DFT results

orthorhombic PbBa<sub>2</sub>Se (Cmcm, no. 63); r²SCAN+rVV10; calculated density 6.00 g/cm³; E<sub>compound</sub> − E<sub>competing</sub> phases 54 meV atom⁻¹; E<sub>coh</sub> 4.09 eV per atom; electronic density of states at the Fermi level N(E<sub>F</sub>) 0.39 per eV per atom
orthorhombic Pa<sub>3</sub>ThC<sub>4</sub> (Cmmm, no. 65); DFT (PBEsol); calculated density 12.24 g/cm³; E<sub>compound</sub> − E<sub>competing</sub> phases 16 meV atom⁻¹; electronic density of states at the Fermi level N(E<sub>F</sub>) 0.80 per eV per atom
orthorhombic Cd<sub>2</sub>MgSb<sub>6</sub> (F222, no. 22); r²SCAN+rVV10; calculated density 5.79 g/cm³; E<sub>compound</sub> − E<sub>competing</sub> phases 26 meV atom⁻¹; E<sub>coh</sub> 2.46 eV per atom
Lu2RhIr (Fm-3m); DFT-LDA; calculated density 15.23 g/cm³; E<sub>compound</sub> − E<sub>competing</sub> phases -8 meV atom⁻¹; electronic density of states at the Fermi level N(E<sub>F</sub>) 0.33 per eV per atom
YCuO3 (Pnma); r²SCAN+U; calculated density 5.89 g/cm³; E<sub>compound</sub> − E<sub>competing</sub> phases 63 meV atom⁻¹
ScMgCu2 (Fm-3m); r2SCAN meta-GGA; calculated density 5.11 g/cm³; E<sub>compound</sub> − E<sub>competing</sub> phases 7 meV atom⁻¹; E<sub>coh</sub> 3.58 eV per atom; electronic density of states at the Fermi level N(E<sub>F</sub>) 0.59 per eV per atom
trigonal In<sub>4</sub>Mg<sub>2</sub>Se<sub>3</sub>S<sub>5</sub> (P3m1, no. 156); r²SCAN+rVV10; calculated density 4.34 g/cm³; E<sub>compound</sub> − E<sub>competing</sub> phases 63 meV atom⁻¹; E<sub>coh</sub> 3.64 eV per atom
Nb2CS2 (R-3m); r2SCAN meta-GGA; calculated density 5.28 g/cm³; E<sub>coh</sub> 6.28 eV per atom; electronic density of states at the Fermi level N(E<sub>F</sub>) 0.162 per eV per atom
antiperovskite InLa<sub>3</sub>O; r2SCAN meta-GGA; calculated density 6.89 g/cm³; E<sub>compound</sub> − E<sub>competing</sub> phases -66 meV atom⁻¹; electronic density of states at the Fermi level N(E<sub>F</sub>) 0.52 per eV per atom
MgZnS2 (P-4m2); r2SCAN meta-GGA; calculated density 3.03 g/cm³; E<sub>compound</sub> − E<sub>competing</sub> phases 31 meV atom⁻¹; E<sub>coh</sub> 3.57 eV per atom
orthorhombic Ta<sub>3</sub>LaO<sub>9</sub> (Pmmm, no. 47); r2SCAN meta-GGA; calculated density 7.48 g/cm³; E<sub>compound</sub> − E<sub>competing</sub> phases 9 meV atom⁻¹; E<sub>coh</sub> 7.41 eV per atom
trigonal Au<sub>3</sub>V<sub>2</sub>N (P-3m1, no. 164); r2SCAN meta-GGA; calculated density 13.95 g/cm³; E<sub>compound</sub> − E<sub>competing</sub> phases 34 meV atom⁻¹; E<sub>coh</sub> 4.58 eV per atom; electronic density of states at the Fermi level N(E<sub>F</sub>) 0.43 per eV per atom
orthorhombic Ca<sub>2</sub>AsF<sub>3</sub> (P222<sub>1</sub>, no. 17); r2SCAN meta-GGA; calculated density 3.55 g/cm³; E<sub>compound</sub> − E<sub>competing</sub> phases 54 meV atom⁻¹; E<sub>coh</sub> 4.96 eV per atom
cubic Ir<sub>8</sub>Hf<sub>3</sub>Mg<sub>4</sub>Sc (Pm-3m, no. 221); r2SCAN meta-GGA; calculated density 14.46 g/cm³; E<sub>compound</sub> − E<sub>competing</sub> phases -8 meV atom⁻¹; E<sub>coh</sub> 6.32 eV per atom; electronic density of states at the Fermi level N(E<sub>F</sub>) 0.24 per eV per atom
orthorhombic lanthanum tantalate; r2SCAN meta-GGA; calculated density 7.76 g/cm³; E<sub>compound</sub> − E<sub>competing</sub> phases -49 meV atom⁻¹; E<sub>coh</sub> 7.39 eV per atom
trigonal Os<sub>6</sub>WHf<sub>2</sub>Sc<sub>3</sub> (P-3m1, no. 164); r2SCAN meta-GGA; calculated density 15.38 g/cm³; E<sub>compound</sub> − E<sub>competing</sub> phases -2 meV atom⁻¹; E<sub>coh</sub> 7.33 eV per atom; electronic density of states at the Fermi level N(E<sub>F</sub>) 0.20 per eV per atom
orthorhombic Mo<sub>2</sub>Ta (Cmcm, no. 63); r2SCAN meta-GGA; calculated density 12.64 g/cm³; E<sub>compound</sub> − E<sub>competing</sub> phases 7 meV atom⁻¹; E<sub>coh</sub> 6.58 eV per atom; electronic density of states at the Fermi level N(E<sub>F</sub>) 0.41 per eV per atom
cubic Mo<sub>3</sub>Li<sub>3</sub>Na<sub>4</sub>O<sub>12</sub>Cl (P-43n, no. 218); r2SCAN meta-GGA; calculated density 2.58 g/cm³; E<sub>compound</sub> − E<sub>competing</sub> phases 28 meV atom⁻¹; E<sub>coh</sub> 4.90 eV per atom
monoclinic Ag<sub>4</sub>SbAsS<sub>6</sub> (Cm, no. 8); r2SCAN meta-GGA; calculated density 4.90 g/cm³; E<sub>coh</sub> 3.03 eV per atom
orthorhombic SnGa<sub>2</sub>MgN<sub>4</sub> (Pmn2<sub>1</sub>, no. 31); r2SCAN meta-GGA; calculated density 5.59 g/cm³; E<sub>coh</sub> 4.28 eV per atom
monoclinic V<sub>2</sub>NbBi<sub>2</sub>Cs<sub>3</sub>O<sub>12</sub> (Cc, no. 9); r2SCAN meta-GGA; calculated density 5.38 g/cm³; E<sub>compound</sub> − E<sub>competing</sub> phases 29 meV atom⁻¹; E<sub>coh</sub> 5.10 eV per atom
tetragonal Ag<sub>2</sub>CuGe<sub>2</sub>Si<sub>3</sub>P<sub>6</sub> (I-42m, no. 121); r2SCAN meta-GGA; calculated density 4.47 g/cm³; E<sub>compound</sub> − E<sub>competing</sub> phases 37 meV atom⁻¹; E<sub>coh</sub> 3.84 eV per atom
tetragonal WNb<sub>2</sub>La<sub>2</sub>SrO<sub>12</sub> (I4<sub>1</sub>/a, no. 88); r2SCAN meta-GGA; calculated density 5.98 g/cm³; E<sub>compound</sub> − E<sub>competing</sub> phases 12 meV atom⁻¹; E<sub>coh</sub> 6.82 eV per atom
tetragonal HgGe<sub>5</sub>Si<sub>2</sub>As<sub>2</sub> (I-4m2, no. 119); r2SCAN meta-GGA; calculated density 5.53 g/cm³; E<sub>compound</sub> − E<sub>competing</sub> phases 75 meV atom⁻¹; E<sub>coh</sub> 3.47 eV per atom; electronic density of states at the Fermi level N(E<sub>F</sub>) 0.04 per eV per atom